Simulation summary

yttrium phosphide (YP) in Fm-3m by PBEsol → volumetric mass density 4.524 g cm⁻³, mean distance to the closest neighbouring atom 2.802 Å, lattice parameter along the a axis 5.604 Å, average nearest-neighbor distance at the 6-coordinate Y site 2.802 Å; vs experiment: density 4.32 g/cm³ (X-ray), a = 5.661 Å (NaCl type)
NiCu6 in C2/m, +0.75% uniaxial strain parallel to [010] by SevenNet-l3i5 (machine-learned potential) → volume 12 Å^3/atom
Zn4SSe3 in Amm2 by DD-r²SCANH → calculated smallest valence-to-conduction band gap at the same k-point 2.813 eV
Zr2FeIr2CoGa2 in P-4m2 by MACE-MPA-0 (machine-learned potential) → ΔH_f -0.5 eV/atom
C7H13ClN2O5 in P2_1/c, shear strain of +1.2% between the [001] and [010] directions by rVV10 → mean distance to the closest neighbouring atom 1.196 Å, shortest center-to-vertex distance in the C coordination polyhedron 1.090 Å
Mn2Ni2Au in P4/mbm by SevenNet-l3i5 (machine-learned potential) (remark: doubtful: it relaxed to a cell whose proportions differ from the given one's by over 8%) → Hill-averaged shear modulus G_H 28.56 GPa, VRH Young's modulus 77.70 GPa, elastic stiffness c11 114.1 GPa, elastic stiffness c12 85.28 GPa, elastic stiffness c13 71.67 GPa, elastic stiffness c33 149.9 GPa
HfZrSnSe6 in P3m1 by MACE-MPA-0 (machine-learned potential) (remark: doubtful: it relaxed to a cell whose proportions differ from the given one's by over 8%) → minimum optical phonon frequency ω_min at the Γ point (imaginary modes negative) 17.83 cm⁻¹
V2FePt9 in P4/mmm by PBEsol → mean density of states in a window of roughly ±0.4 eV centred on E_F 1.150 states/eV per atom, spin polarisation near the Fermi level 11.07 %, Hill-averaged shear modulus G_H 115.4 GPa, VRH Young's modulus 302.8 GPa, elastic stiffness c11 383.7 GPa, elastic stiffness c12 214.4 GPa
GdScCu4 in Pnnm by r2SCAN → mean density of states in a window of roughly ±0.4 eV centred on E_F 0.618 states/eV per atom, spin polarisation near the Fermi level 3.01 %, maximum site-projected spin moment 6.891 μ_B
MnBAsO in Pmc2_1, pressure: 3 GPa by rMS-RPBEl → maximum site-projected spin moment 3.619 μ_B
C4H7BrINTe2 in Cc, +1% uniaxial strain along [001] by HSE06 → lattice parameter along the a axis 18.69 Å, b-axis lattice constant 6.521 Å, cell length c 13.47 Å, volumetric mass density 2.958 g cm⁻³, mean distance to the closest neighbouring atom 1.471 Å, shortest center-to-vertex distance in the H coordination polyhedron 1.085 Å
Cr2TaNb2N5 in P1 by PBEsol+DMFT → calculated bandgap energy 0.0 eV